First-principles data

Calculations on IrNiRaSe6 (P-6m2) with r²SCAN (remark: doubtful: the cell's symmetry or starting geometry may have kept it from a lower structure) yield a mass per unit volume of 6.552 g/cm³, a lattice parameter a of 6.528 Å and a c of 6.528 Å. With M06-HF, we obtain for PF3 (Ama2) a calculated energy gap of 13.15 eV. With GGA-PBEsol, we obtain for Ba2Co3O2Sb2 (I4/mmm) a density of states N(E) averaged over approximately E_F ± 0.2 eV of 0.720 states/eV per atom and an electron spin polarization in an energy window around E_F of -36.03 %. Calculations on vanadium ditelluride (P63mc) ((0001) plane strained biaxially by +1.5%) with HSE yield a largest on-site spin moment of 1.807 μ_B. Calculations on K2NiF4-type strontium orthostannate (I4/mmm) (under 3 GPa pressure) with MVS yield a harmonic mean of the directional hole effective masses of 1.388 m_e. With r2SCAN+SOC, we obtain for Na2Sb2Th (P-3m1) (under +2.25% shear between [1-100] and [11-20]) a calculated energy gap of 1.00 eV. With r²SCAN, we obtain for ordered PbSe0.5Te0.5 (Imma) a ΔH_f of -0.58 eV atom⁻¹. With EAM (force field), we obtain for Fe4Pt6CoNi (P4/mmm) a volume of 12.8 Å3/atom. With GAM, we obtain for FeRh2S4 (P-1) (uniaxial [001] strain of +2%) a density of states N(E) averaged over approximately E_F ± 0.4 eV of 0.560 states/eV per atom and a largest on-site spin moment of 2.426 μ_B. With LAK, we obtain for BaHfO8Sb2 (C2/m) (remark: doubtful: it includes the strain energy of another functional's geometry) a ΔH_f of -2.42 eV atom⁻¹. With r²SCAN, we obtain for C3Ti2V2 (C2/m) ((001) plane strained biaxially by -2.25%) a lattice parameter a of 9.846 Å, a unit cell dimension b of 2.956 Å, a c of 5.176 Å, a mass per unit volume of 5.299 g/cm³, an average nearest-neighbor distance ⟨d_NN⟩ of 2.023 Å and a minimum distance from C to its nearest neighbors of 1.983 Å. With r²SCAN, we obtain for Ti2MoGe6 (C222) (on the lattice of V2MoGe6) an average nearest-neighbor distance ⟨d_NN⟩ of 2.591 Å and a ⟨d⟩ from the Ti site to its 10 NNs of 2.705 Å. Calculations on Ni2ScSi3 (I4/mmm) (uniaxial [100] strain of +2%) with r²SCAN yield a volume of 14.2 Å3/atom. With r²SCAN, we obtain for vanadium(III) fluoride (Pm-3m) (↑↓↑↓ spin order) a density of states N(E) averaged over approximately E_F ± 0.4 eV of 0.650 states/eV per atom, a largest on-site spin moment of 1.511 μ_B and an energy with respect to the calculation started from parallel spins of 45.48 meV per V atom. With GGA-PBEsol, we obtain for Cu3HgS3Te (P3m1) a volume of 20.3 Å3/atom. Calculations on CeIn3Sc2 (P4/mmm) (fixed CeY2In3 cell) with DFT-LDA yield a density of states N(E) averaged over approximately E_F ± 0.2 eV of 1.946 states/eV per atom, an electron spin polarization in an energy window around E_F of 47.35 % and a largest on-site spin moment of 0.684 μ_B. With WC, we obtain for Pt2Ta5V (P-4m2) (FM spin arrangement) a density of states N(E) averaged over approximately E_F ± 0.4 eV of 1.043 states/eV per atom, an electron spin polarization in an energy window around E_F of 3.45 % and a largest on-site spin moment of 0.321 μ_B. With HSE, we obtain for Ba2UCdO6 (Fm-3m) a volume of 16.1 Å3/atom. Calculations on TiP-type AsHf ((0001) plane strained biaxially by +3%) with GGA-PBEsol yield a power reflection coefficient at 589 nm of 45.29 %, a refractive index at 589 nm of 2.827, a refractive index at 193 nm of 1.840 and an Im(ñ) at 193 nm of 2.403. With evGW@r2SCAN, we obtain for ordered GaSe0.5S0.5 (Cm) (uniaxial [100] strain of -3%) (remark: doubtful: the step to a band edge, which was taken from another method's bands, may not hold here) a calculated energy gap of 2.58 eV. Calculations on NbV7C8 (P3m1) with GGA-PBEsol yield a volume of 9.9 Å3/atom. Calculations on Ir2O8TiW (Cmm2) ((100) plane strained biaxially by -0.5%) with DFT-LDA yield a volume of 10.4 Å3/atom. With r2SCAN+rVV10, we obtain for C6H8O4 (P1) (at 4 GPa) (remark: doubtful) a harmonic mean of the directional hole effective masses of 4.276 m_e. Calculations on AsBrC (R3m) ((0001) plane strained biaxially by -1%) with HSE06+D3 yield a calculated E_g (direct) of 4.094 eV and a harmonic mean of the directional hole effective masses of 1.285 m_e. With MGGAC, we obtain for ordered BaIn2.5Al1.5 (P-4m2) ((001) plane strained biaxially by -0.75%) (remark: doubtful) a density of states N(E) averaged over approximately E_F ± 0.2 eV of 0.213 states/eV per atom. With HSE, we obtain for NbO6Pb2Y (C2/m) ((001) plane strained biaxially by +0.8%) a calculated E_g (direct) of 3.275 eV, an E_strain of 1.086 meV/atom and an average in-plane stress (tensile positive) of 1.637 GPa. With DFT-LDA, we obtain for CrMn2Se6 (C2/m) a density of states N(E) averaged over approximately E_F ± 0.2 eV of 0.465 states/eV per atom, an electron spin polarization in an energy window around E_F of 21.05 % and a largest on-site spin moment of 2.870 μ_B. With r²SCAN, we obtain for ordered Ta0.75Nb0.25Ru (I4/mmm) a ΔH_f of -0.34 eV atom⁻¹. With GGA-PBEsol, we obtain for Ba2Au3 (R-3m) a density of states N(E) averaged over approximately E_F ± 0.2 eV of 0.487 states/eV per atom. With PET-MAD-S 1.6 (machine-learned potential), we obtain for Ba2P3Pd2Pt2 (I-4m2) an incompressibility of 103 GPa. Calculations on IrNbPb (F-43m) with HSE yield a ΔH_f of -0.35 eV atom⁻¹. With BLYP, we obtain for Pt2Pd8MgInGe2 (I4/mmm) (+2.4% biaxial strain in the (001) plane) a calculated energy gap of 0.00 eV.